Simulation summary

[r²SCAN, from the Fermi surface] strontium digermanide in #164: mean plasma frequency = 1.61 eV
[r²SCAN, from the Fermi surface] BiSc2Se in #166: mean plasma frequency = 3.64 eV
[r²SCAN, from the Fermi surface] BiGe4Te5 in #166: mean plasma frequency = 4.86 eV
[r²SCAN, from the Fermi surface] Pt2CuAl in P4/mmm: mean plasma frequency = 4.31 eV
[r²SCAN, from the Fermi surface] thiospinel Zr2CuS4: mean plasma frequency = 3.24 eV
[r²SCAN, from the Fermi surface] GaTa4C3 in #194: mean plasma frequency = 4.03 eV
[r²SCAN, from the Fermi surface] Ir3Tc in #194: mean plasma frequency = 6.75 eV
[r²SCAN, from the Fermi surface] NiRhSn4 in P4/mmm: mean plasma frequency = 5.27 eV